Formula  Symmetry  System  Method  Remark  Result
La2P  I41/amd  -  HSE06  without LO-TO splitting  ω_max(Γ) 270 1/cm
V₃Ta₂N₅  #187  -  PET-OMat-S (machine-learned potential)  -  elastic tensor component C44 197.5 GPa; Hill-averaged Poisson ratio 0.218; aggregate compressional wave velocity VP 7.958 km s⁻¹; aggregate shear-wave velocity VS 4.778 km s⁻¹; Debye temperature from elastic constants 740.2 K
Ga₃BP₄  #160  uniaxial strain ε = -2% along [0001]  r2SCAN  -  unit-cell edge length a 3.720 Å; unit-cell parameter c 35.82 Å; density 3.990 g/cc; average nearest-neighbor distance 2.201 Å; minimum distance from Ga to its nearest neighbors 2.299 Å; maximum distance from Ga to its first-shell neighbors 2.321 Å
CuRu₂NbW₂  #99  -  HSE06  -  formation enthalpy 0.1 eV atom⁻¹